DFT results

Calculations on an O atom (bonded to 1 In and 2 Ga at 1.87 to 2.13 Å) in InGaZnO4 (amorphous, quench rate = 270 K/ps) (pristine, quenched model 3) with HSE06 on r2SCAN geometries (remark: such values missed their lab check; a learned potential made the glass) yield a quadrupole coupling C_Q of ¹⁷O of 4.01 MHz.

With transition-state theory on rev-vdW-DF2//r2SCAN+rVV10, we obtain for the reaction O-H* + Hf(NMe2)4 → O-Hf(NMe2)3* + HNMe2 (Hf(NMe2)4 = tetrakis(dimethylamido)hafnium) at a full inhibitor layer of trimethoxy(propyl)silane (bound by Si(nPr)(OMe)3 + H* → SiC5H13O2* + CH4O; 2.8 per nm²), less one molecule per cell, on a-SiO2 (4.1 OH/nm²) (at a gas pressure of 10 Pa, in a 1.45 nm² simulation cell) (remark: not checked against measurements; one patch of a glass that a learned potential made; the slab has a lower form; with estimated vibrations) a Arrhenius activation energy of the reaction from the adsorbed state (250 °C) of 0.02 eV, a log10 of the rate constant of the reaction from the adsorbed state in s⁻¹ (250 °C) of 10.7, a log10 of the reverse rate constant in s⁻¹ (250 °C) of 5.4, a Arrhenius activation energy of desorption of the gaseous product (250 °C) of 0.51 eV, a log10 of the rate constant of desorption of the gaseous product in s⁻¹ (250 °C) of 10.9 and a log10 of the reaction probability per collision (250 °C) of -2.2.